Simulation summary

compound & symmetry & case & functional & remark & result \\
\hline
TiSiC2 & Pmc21 & (110) surface, 11.4 Å film & WC & - & electron affinity 3.6 eV \\
ThFr2I6 & P-3m1, #164 & - & r2SCAN & - & volume 50 Å³ per atom \\
LaAgF$_{4}$ & P4/mmm & (101) surface, film 13.2 angstroms in thickness & HSE06 & - & mean distance to the nearest neighbour 2.410 Å; distance between the film's outermost nuclei 11.86 Å; shortest distance between two atoms 2.290 Å \\
Mg$_{6}$AuGa & I4/mmm & (100) surface, film 4.9 angstroms in thickness & HSE06 & - & theoretical band gap 0.0 eV \\
Ca2Cu4AlGe3 & C222 & Fe substituting for Cu (site 2 of 3), 1 in 12 & r2SCAN & doubtful & net spin moment of the cell 2.735 μB \\
KMgSbCl$_{6}$ & P312 & - & r2SCAN & - & elastic constant C44 7.89 GPa; Poisson's ratio (Hill average) 0.323; longitudinal speed of sound in a polycrystal 3.267 km/s; transverse speed of sound in a polycrystal 1.669 km/s; elastic Debye temperature 179.7 K \\
Lu$_{2}$C$_{3}$N$_{6}$ & R32 & point defect $\mathrm{Ge_{N}}$, on 1 of 18 sublattice sites & HSE06 & - & lattice constant a 6.329 Å; lattice constant c 14.95 Å; mean distance from the doped site to its nearest neighbour 1.946 Å; change in volume per atom 1.289 % \\
Ga2Al2P3Sb & Pm & Zn substituting for Ga (next to 3 P and 1 Sb), 1 in 8 & PBEsol+D3(BJ) & doubtful: it includes the strain energy of another functional's geometry & substitution energy 0.9 eV \\
Si$_{2}$OSe$_{3}$ & C2/m & - & rVV10 & - & volume 24 Å³ per atom \\
YCo$_{4}$Sn$_{2}$Ge$_{4}$ & I$\bar{4}$2m & (100) surface, film 9.8 angstroms in thickness & HSE06 & doubtful: it includes the strain energy of another functional's geometry & surface energy 1.6 J/m² \\
CaLa$_{2}$CBi & P4/mmm & point defect $\mathrm{B_{C}}$, with 25% boron & PBEsol & - & density of states within about 0.4 eV of the Fermi level 0.574 states/eV per atom \\
V$_{5}$Al$_{4}$ & I4/mmm & (110) surface, film 12.2 angstroms in thickness & PET-OMat-S (machine-learned potential) & - & surface energy 1.6 J/m² \\
Os$_{4}$Sb$_{4}$Te$_{3}$S & P1 & - & r2SCAN & - & hole mass (harmonic mean over directions) 0.661 m_e; energy of mixing from OsSbTe and OsSbS in the P21/c structure 44.19 meV/atom \\
BeCdSe$_{2}$ & Pmc2$_{1}$ & (010) surface, film 20.9 angstroms in thickness & SevenNet-l3i5 (machine-learned potential) & - & surface energy 0.3 J/m² \\
RuRhCoAl & P3m1 & (11$\bar{2}$0) surface, film 5.4 angstroms in thickness & HISS & doubtful: it includes the strain energy of another functional's geometry & surface energy 2.0 J/m² \\
ZrNi2Sb & P63/mmc & Al substituting for Ni, 1 in 16 & PBEsol & - & density of states within about 0.4 eV of the Fermi level 0.506 states/eV per atom \\
WIr3 & Pm-3m & neutral O interstitial, 32-atom cell & LDA & - & density of states within about 0.4 eV of the Fermi level 0.709 states/eV per atom \\
LaYO$_{3}$ & C2/m & - & PBEsol & - & transverse speed of sound in a polycrystal 2.751 km/s; elastic Debye temperature 375.4 K \\
Zn2Ge2SbP3 & C2 & - & PBEsol & doubtful & static permittivity 17 \\
Fe$_{3}$CoNi & - & film, in (11$\bar{2}$0) orientation,, roughly 7 Å in thickness, outermost Fe sites occupied by Ru & PBEsol & doubtful & density of states within about 0.2 eV of the Fermi level 1.445 states/eV per atom; spin polarisation near the Fermi level -8.28 %; largest spin moment on one atom 2.346 μB \\
HfNb3C4 & Cmmm & Sc substituting for Nb (site 1 of 2), 1 in 12 & PBEsol & - & density of states within about 0.4 eV of the Fermi level 0.314 states/eV per atom \\
beta-Co$_{2}$As$_{2}$O$_{7}$ & C2/m & - & HLE16 & - & net moment 0.5 μB per atom \\
Sr$_{2}$Cu$_{3}$ZnSn$_{4}$ & C222 & point defect $\mathrm{Bi_{Sn}}$ (site 1 of 3), on 1 of 12 sublattice sites & vdW-DF3-opt1 & - & density of states within about 0.4 eV of the Fermi level 0.364 states/eV per atom \\
EuCu2Al & C2/m & - & HISS & - & net moment 1.9 μB per atom \\